Simulation summary

Calculations on an In atom (bonded to 5 O; to 6 O without the defect; 2.58 Å from the defect) at an O vacancy (charge 0; the missing O was bonded to 2 In and 2 Ga; nearest metals In at 1.8 Å, Ga at 2.1 Å, Ga at 2.1 Å, In at 2.6 Å and Ga at 3.3 Å) in amorphous In-Ga oxide (In:Ga = 1:2) with r²SCAN (remark: such values missed their lab check, which had only other elements; a learned potential made the glass) yield a quadrupole coupling constant C_Q of ¹¹⁵In of 328 MHz and a ηQ of 0.54.